{"compound": "MnRaO2Br", "space_group": "Cmcm", "method": "r2SCAN+U", "m*_DOS (electrons) [m0]": 5.8, "electron effective density of states (Nc) at 300 K [per cm³]": 3.5e+20, "energy offset of the next same-spin conduction band [eV]": 0.44, "effective mass of a hole (m*h) [m0]": 5.4, "density of states effective mass of holes [m0]": 9.1, "effective density of states for holes at T = 300 K [per cm³]": 6.9e+20}
{"compound": "Rb2ScPuTe4", "space_group": "P2/m", "method": "r2SCAN+rVV10", "m*_DOS (electrons) [m0]": 12, "electron effective density of states (Nc) at 300 K [per cm³]": 1.1e+21, "energy offset of the next same-spin conduction band [eV]": 0.00, "effective mass of a hole (m*h) [m0]": 0.70, "density of states effective mass of holes [m0]": 0.95, "effective density of states for holes at T = 300 K [per cm³]": 2.3e+19}
{"compound": "Sn2MgTl2S6", "space_group": "C2/m", "method": "r2SCAN+rVV10", "m*_DOS (electrons) [m0]": 0.98, "electron effective density of states (Nc) at 300 K [per cm³]": 2.4e+19, "energy separation between the two lowest conduction bands [eV]": 0.56, "effective mass of a hole (m*h) [m0]": 0.48, "density of states effective mass of holes [m0]": 0.86, "effective density of states for holes at T = 300 K [per cm³]": 2e+19}
{"compound": "Ca3CdC4O12", "space_group": "R32", "method": "DFT (r2SCAN)", "m*_DOS (electrons) [m0]": 0.89, "electron effective density of states (Nc) at 300 K [per cm³]": 2.1e+19, "energy separation between the two lowest conduction bands [eV]": 1.96, "effective mass of a hole (m*h) [m0]": 14, "density of states effective mass of holes [m0]": 14, "effective density of states for holes at T = 300 K [per cm³]": 1.4e+21}
{"compound": "Ca4NF5", "space_group": "Immm", "method": "DFT (r2SCAN)", "m*_DOS (electrons) [m0]": 0.56, "electron effective density of states (Nc) at 300 K [per cm³]": 1e+19, "energy separation between the two lowest conduction bands [eV]": 0.76, "effective mass of a hole (m*h) [m0]": 3.2, "density of states effective mass of holes [m0]": 6.3, "effective density of states for holes at T = 300 K [per cm³]": 4e+20}
{"compound": "RbMnICl6", "space_group": "Cm", "method": "r2SCAN+U+rVV10", "m*_DOS (electrons) [m0]": 1.0, "electron effective density of states (Nc) at 300 K [per cm³]": 2.7e+19, "energy offset of the next same-spin conduction band [eV]": 0.96, "energy separation to the opposite-spin conduction band minimum [eV]": 1.54, "effective mass of a hole (m*h) [m0]": 3.7, "density of states effective mass of holes [m0]": 6.1}
{"compound": "Ca2RaAs2", "space_group": "P-3m1", "method": "r2SCAN+rVV10", "m*_DOS (electrons) [m0]": 1.3, "electron effective density of states (Nc) at 300 K [per cm³]": 3.9e+19, "energy separation between the two lowest conduction bands [eV]": 1.35, "effective mass of a hole (m*h) [m0]": 2.2, "density of states effective mass of holes [m0]": 9.9, "effective density of states for holes at T = 300 K [per cm³]": 7.8e+20}
{"compound": "disodium hexachloropalladate", "space_group": "R-3", "method": "r2SCAN+rVV10", "m*_DOS (electrons) [m0]": 4.2, "electron effective density of states (Nc) at 300 K [per cm³]": 2.2e+20, "energy separation between the two lowest conduction bands [eV]": 0.26, "effective mass of a hole (m*h) [m0]": 6.2, "density of states effective mass of holes [m0]": 7.1, "effective density of states for holes at T = 300 K [per cm³]": 4.7e+20}
{"compound": "SnSbSe", "space_group": "R-3m", "method": "r2SCAN+rVV10", "m*_DOS (electrons) [m0]": 1.4, "electron effective density of states (Nc) at 300 K [per cm³]": 4.2e+19, "energy separation between the two lowest conduction bands [eV]": 0.41, "effective mass of a hole (m*h) [m0]": 0.49, "density of states effective mass of holes [m0]": 1.1, "effective density of states for holes at T = 300 K [per cm³]": 2.8e+19}
{"compound": "barium aluminum silicate", "space_group": "P-3m1", "method": "DFT (r2SCAN)", "m*_DOS (electrons) [m0]": 0.57, "electron effective density of states (Nc) at 300 K [per cm³]": 1.1e+19, "energy separation between the two lowest conduction bands [eV]": 1.88, "effective mass of a hole (m*h) [m0]": 2.0, "density of states effective mass of holes [m0]": 3.7, "effective density of states for holes at T = 300 K [per cm³]": 1.8e+20}
{"compound": "MgTiWP3O12", "space_group": "Cc", "method": "r2SCAN+U", "m*_DOS (electrons) [m0]": 7.8, "electron effective density of states (Nc) at 300 K [per cm³]": 5.5e+20, "energy offset of the next same-spin conduction band [eV]": 0.00, "energy separation to the opposite-spin conduction band minimum [eV]": 0.84, "effective mass of a hole (m*h) [m0]": 44, "density of states effective mass of holes [m0]": 12}
{"compound": "ZnCaCs2F6", "space_group": "P-3m1", "method": "DFT (r2SCAN)", "m*_DOS (electrons) [m0]": 0.53, "electron effective density of states (Nc) at 300 K [per cm³]": 9.7e+18, "energy separation between the two lowest conduction bands [eV]": 2.05, "effective mass of a hole (m*h) [m0]": 27, "density of states effective mass of holes [m0]": 32, "effective density of states for holes at T = 300 K [per cm³]": 4.6e+21}
{"compound": "Ti3FeBi5O15", "space_group": "Cm", "method": "r2SCAN+U", "m*_DOS (electrons) [m0]": 2.1, "electron effective density of states (Nc) at 300 K [per cm³]": 7.5e+19, "energy offset of the next same-spin conduction band [eV]": 0.06, "effective mass of a hole (m*h) [m0]": 1.1, "density of states effective mass of holes [m0]": 1.4, "effective density of states for holes at T = 300 K [per cm³]": 4e+19}
{"compound": "C7H6N2O3", "space_group": "P21/c", "method": "r2SCAN+rVV10", "m*_DOS (electrons) [m0]": 6.9, "electron effective density of states (Nc) at 300 K [per cm³]": 4.5e+20, "energy separation between the two lowest conduction bands [eV]": 0.00, "effective mass of a hole (m*h) [m0]": 4.7, "density of states effective mass of holes [m0]": 4.0, "effective density of states for holes at T = 300 K [per cm³]": 2e+20}
{"compound": "Hf2CuLi3Se6", "space_group": "C2/m", "method": "DFT (r2SCAN)", "m*_DOS (electrons) [m0]": 0.97, "electron effective density of states (Nc) at 300 K [per cm³]": 2.4e+19, "energy separation between the two lowest conduction bands [eV]": 0.46, "effective mass of a hole (m*h) [m0]": 0.62, "density of states effective mass of holes [m0]": 0.60, "effective density of states for holes at T = 300 K [per cm³]": 1.2e+19}
{"compound": "CuSr2BaF8", "space_group": "P-1", "method": "DFT (r2SCAN)", "m*_DOS (electrons) [m0]": 17, "electron effective density of states (Nc) at 300 K [per cm³]": 1.7e+21, "energy offset of the next same-spin conduction band [eV]": 3.12, "energy separation to the opposite-spin conduction band minimum [eV]": 3.05, "effective mass of a hole (m*h) [m0]": 22, "density of states effective mass of holes [m0]": 10}